Ca$_3$WO$_6$(010) with a FePt(001) overlayer / r2SCAN+rVV10 / shortest distance across: 1.89 Å / interface dipole: 0.85 eV
Ag(111) bonded to Ti-terminated 211 MAX-structured Ti$_2$GaC(0001) / r2SCAN+rVV10 / work of separation: 3.27 J/m² / work of adhesion (at most twice the metal's surface energy): 2.48 J/m² / contact angle: 0 degrees / spacing: 2.42 Å
Cs$_2$S$_3$(010) with a ZnP$_2$(001) overlayer / r2SCAN+rVV10 / work of separation: 0.46 J/m² / shortest distance across: 2.39 Å / interface dipole: 3.02 eV
AlInP$_2$(112) [zincblende (110)] with a ZnSiAs$_2$(110) overlayer, coincidence cell 3 / r2SCAN+rVV10 / work of separation: 1.84 J/m² / shortest distance across: 2.29 Å / interface dipole: 0.17 eV
P3221 SiO2(10-10) on Fm-3m Pt(111) / r2SCAN+rVV10 (remark: this method missed its lab check) / static permittivity of the film along the normal: 4.60
La$_x$Bi$_{1-x}$InO$_3$ (x = 0.5)/Y$_{0.5}$Bi$_{0.5}$Sc$_{0.5}$In$_{0.5}$O$_3$ heterojunction, pseudomorphic on La$_{0.5}$Bi$_{0.5}$InO$_3$(001) / a dielectric-dependent hybrid + SOC (remark: this method failed a lab check: barrier for electrons) / electron barrier from the first layer into the second: 0.213 eV
Ca$_3$Au on a β-Ga$_2$O$_3$(001) substrate / r2SCAN with HSE06 band edges (remark: this method failed its lab check) / electron barrier: 0.08 eV / hole barrier: 4.11 eV
Si_Ga or Si_In at the In$_{0.5}$Ga$_{0.5}$As/InP(001) interface, 1.43×10¹⁴ per cm² / DFT-HSE06 (remark: another sort of site lies lower) / segregation energy (from the interior of In0.5Ga0.5As): 0.03 eV
MoO$_3$(100) with a Ti$_2$AlC(0001) overlayer / r2SCAN+rVV10 / shortest distance across: 1.95 Å / interface dipole: -1.69 eV
largely disordered AlBe deposited on ZrO$_2$, interfacial oxygen 7 nm⁻² / DFT-r2SCAN (remark: a learned potential made the glass) / work function of the parted electrode: 4.115 eV
Mg(0001) on Na2O(111) (antifluorite structure) / r2SCAN+rVV10 (remark: this method failed its lab check) / work of separation: 0.29 J/m² / work of adhesion (at most twice the metal's surface energy): 0.29 J/m² / contact angle: 125 degrees
SnO$_2$(110) with a CaIr$_2$P$_2$(10$\bar{1}$0) overlayer / r2SCAN+rVV10 / work of separation: 1.77 J/m² / shortest distance across: 2.21 Å / interface dipole: -2.43 eV
HfSi on a Ge(100) substrate / DFT-r2SCAN / interface energy: 1.23 J/m²
Pt impurity at the Ni site of the NiGe(212)/Ge(001) heterointerface, 0.78×10¹⁴ per cm² / DFT-r2SCAN (remark: the Fermi level reaches a band edge; an idealized interface; this method failed its lab check) / shift of the electron barrier (doped less clean): -0.01 eV
NiRu deposited on HfO$_2$ / DFT-r2SCAN (remark: a learned potential made the glass; this method failed a lab check: effective work function on HfO₂) / effective work function: 4.376 eV
ZnSe(110) covered by ZnSnAs$_2$(110) / r2SCAN+rVV10 (remark: not checked against measurements) / valence offset (film less substrate): 0.88 eV / conduction offset (film less substrate): -0.62 eV
4H-SiC/Hf$_{0.6}$Si$_{0.4}$O$_{1.71}$N$_{0.19}$ interface / DFT-r2SCAN (remark: a learned potential made the glass) / insulator density: 6.186 g/cm³ / insulator's optical permittivity: 3.382
P4/nmm LaOBr(001) on P4/mmm TiAl(110) / r2SCAN+rVV10 (remark: this method missed its lab check) / static permittivity of the film along the normal: 11.1
AlSb(110) covered by GeSe(001) / r2SCAN+rVV10 with HSE06 band edges / valence offset (film less substrate): -0.09 eV / conduction offset (film less substrate): -0.31 eV
ScNi on a diamond(100) substrate / r2SCAN with HSE06 band edges (remark: this method failed its lab check) / electron barrier: 3.94 eV / hole barrier: 1.36 eV
Sc$_4$C$_3$(100) with a TaAs(001) overlayer / r2SCAN+rVV10 / shortest distance across: 2.08 Å
Pt$_2$Ge(10$\bar{1}$0) with a Fe$_2$B(101) overlayer / r2SCAN+rVV10 / work of separation: 3.62 J/m² / shortest distance across: 2.20 Å / contact potential: -0.86 eV
TaGe$_2$ on an InGaP$_2$(001) substrate / r2SCAN with HSE06 band edges (remark: this method failed a lab check: a barrier's change between two contacts on one III–V crystal; this method failed a lab check: a barrier's change between two nitrides or other such compounds on Si or Ge) / electron barrier: 0.88 eV / hole barrier: 0.85 eV
TiB$_2$(10$\bar{1}$1)/In$_2$O$_3$(110) interface / r2SCAN+rVV10 with HSE06 band edges (remark: this method failed a lab check: a barrier's change between two metals on one substrate) / electron barrier: -0.54 eV / hole barrier: 3.14 eV
Rh(111) bonded to orthorhombic perovskite-structured YAlO$_3$(001) / r2SCAN+rVV10 / spacing: 1.95 Å
Cm InGa3N4(010) [wurtzite (11-20)] on I4/m CsAgO(100) / r2SCAN+rVV10 / work of separation: 0.44 J/m² / shortest distance across: 2.07 Å / interface dipole: 1.61 eV
CaZnF$_4$(001) with a t-HfO$_2$(001) overlayer / r2SCAN+rVV10 / work of separation: 1.98 J/m² / shortest distance across: 2.06 Å / interface dipole: -0.07 eV
NbO on diamond(110) / r2SCAN with HSE06 band edges (remark: this method failed its lab check) / electron barrier: 4.14 eV / hole barrier: 1.16 eV
Zr2Pd on diamond(001) / DFT-r2SCAN / interface energy: 2.45 J/m²
Sb(0001) on LiCl(001) (rock salt structure) / r2SCAN+rVV10 (remark: this method failed a lab check: a work of adhesion's change between two substrates) / work of separation: 0.23 J/m² / work of adhesion (at most twice the metal's surface energy): 0.23 J/m² / contact angle: 104 degrees
largely disordered AlLu deposited on Al$_2$O$_3$, interfacial oxygen 4.5 nm⁻² / DFT-r2SCAN (remark: a learned potential made the glass) / work function of the parted electrode: 3.328 eV
largely disordered Cr$_3$Tl deposited on Al$_2$O$_3$, interfacial oxygen 7 nm⁻² / DFT-r2SCAN (remark: a learned potential made the glass) / work function of the parted electrode: 4.209 eV